NH2- and NH-covered beta-phase Si3N4(0001) (6.0 and 6.0 per nm², respectively), Ru atom (in C7H9Ru; bonded to 5 C, and to 2 N of the surface) of the adsorbed product of the step N-H* + Ru(EtCp)2 → N-Ru(EtCp)* + EtCpH, coverage 0.67 per nm² by r2SCAN ΔSCF on r2SCAN+rVV10 geometries (remark: its lab check passed, but had no case like this; its calibration, in a metal, may not carry over; the product may have lower forms; less sure for a transition metal in a compound) → core-level Ru 3d5/2 binding energy (from the vacuum level of the adsorbate-free surface, calibrated to one measured line) 284.23 eV
adsorbate-free Ru (0001) facet, surface Ru atom (bonded to 9 Ru, and to N of the adsorbate; 0.1 Å above the adsorbate-free surface's top heavy atom; one of 3 alike) beside intact adsorbed SiH(NMe2)3, coverage 0.99 per nm² by RPBE ΔSCF on r2SCAN+rVV10 geometries (remark: its lab check passed, but had no case like this; at best metastable, as a reacted form is lower) → core-level Ru 3d5/2 binding energy (from the Fermi level, calibrated to one measured line) 279.82 eV, core-level Ru 3d5/2 binding-energy shift (relative to the substrate's own line) -0.17 eV
bare RuAl(110) surface, surface Ru atom (bonded to 6 Al and 4 Ru, and to F and Si of the adsorbate; level with the adsorbate-free surface's top heavy atom) beside intact adsorbed SiF4, coverage 1.00 per nm² by r2SCAN ΔSCF on r2SCAN+rVV10 geometries (remark: its lab check passed, but had no case like this; partly dissociated, with a bond stretched by over 18%; its calibration, in a metal, may not carry over; at best metastable, as a reacted form is lower) → core-level Ru 3d5/2 binding energy (from the Fermi level, calibrated to one measured line) 278.56 eV
Mo(110) with half a monolayer of O adsorbed at three-fold hollows in a (2×1) pattern, Ru atom (in O4Ru; bonded to 4 O, and to 2 Mo of the surface) of reacted RuO4 (split into O3Ru (on Mo) and O (on Mo)), coverage 0.89 per nm² by RPBE ΔSCF on r2SCAN+rVV10 geometries (remark: its lab check passed, but had no case like this; its calibration, in a metal, may not carry over; other products may be lower; less sure for a transition metal in a compound) → core-level Ru 3d5/2 binding energy (from the Fermi level, calibrated to one measured line) 280.85 eV
clean monoclinic ZrO2(-111) surface, Ru atom (bonded to 10 C) of intact adsorbed Ru(EtCp)2, coverage 0.75 per nm² by PBEsol ΔSCF on r2SCAN+rVV10 geometries (remark: its lab check passed, but had no case like this; its calibration, in a metal, may not carry over; less sure for a transition metal in a compound) → core-level Ru 3d5/2 binding energy (from the vacuum level of the adsorbate-free surface, calibrated to one measured line) 285.47 eV
bare W(110), Ru atom (bonded to 7 C, and to W of the surface) of intact adsorbed tricarbonyl(2,3-dimethylbutadiene)ruthenium, coverage 0.88 per nm² by PBEsol ΔSCF on r2SCAN+rVV10 geometries (remark: its lab check passed, but had no case like this; its calibration, in a metal, may not carry over; at best metastable, as a reacted form is lower; less sure for a transition metal in a compound) → core-level Ru 3d5/2 binding energy (from the Fermi level, calibrated to one measured line) 280.65 eV
amorphous Al2O3 with 7.2 OH groups/nm², Ru atom (bonded to 8 C) of intact adsorbed RuCpEt(CO)2, coverage 0.90 per nm² by r2SCAN ΔSCF on r2SCAN+rVV10 geometries (remark: its lab check passed, but had no case like this; one small patch, and a learned potential made the glass; the surface is metastable, as it has a lower form; its calibration, in a metal, may not carry over; less sure for a transition metal in a compound) → core-level Ru 3d5/2 binding energy (from the vacuum level of the adsorbate-free surface, calibrated to one measured line) 287.24 eV
gaseous tricarbonyl(2,3-dimethylbutadiene)ruthenium (Ru(dmbd)(CO)3), Ru atom (bonded to 7 C), isolated molecule by PBEsol ΔSCF on r2SCAN+rVV10 geometries (remark: its lab check passed, but lacked some of these elements; its calibration, in a metal, may not carry over; less sure for a transition metal in a compound) → core-level Ru 3d5/2 binding energy (from the vacuum level, calibrated to one measured line) 287.22 eV